## AbC BaC-stacked PtSSe on HfS$_2$, with PtSSe ordered S-Pt-Se from the bottom, sites lettered from the bottom, anions in capitals, strained to a common lattice
rev-vdW-DF2 results
remark: not checked against measurements
electrostatic potential step (vacuum above minus below): 493.6 mV
interlayer shear mode of rigid layers: 14.4 cm-1
interlayer breathing mode of rigid layers: 28.2 cm-1

## bilayer of GaSe-type GaInS2 (S-In-Ga-S from the bottom) on GaSe in AbbA CaaC stacking, sites lettered from the bottom, anions in capitals, strained to a common lattice
HSE06-D3(BJ) on r2SCAN+rVV10 geometries results
remark: not checked against measurements
electrostatic potential step (vacuum above minus below): 372.1 mV